SnSeTe, 2D slab; DFT-r2SCAN (remark: doubtful); work function 5.39 eV
CuNiO4, sheet; rVV10+U; work function 8.03 eV
TiNI, 2D slab; DFT-PBEsol; work function 5.32 eV
NbSnTe4, sheet; DFT-r2SCAN; work function 5.17 eV
NbMoS$_3$Se, 2D slab, +0.5% biaxial strain in its plane; DFT (LDA) (remark: doubtful); work function 6.22 eV
In$_2$Te$_3$, 2D slab, -2% biaxial strain in its plane; PBEsol+D3(BJ); work function 5.02 eV
CrBi$_2$S$_2$Te$_2$, 2D slab, +3% biaxial strain in its plane; DFT-PBEsol (remark: doubtful); work function 4.28 eV
TaMoSe$_3$Te, 2D slab, -1% biaxial strain in its plane; DFT-PBEsol (remark: doubtful); work function 5.38 eV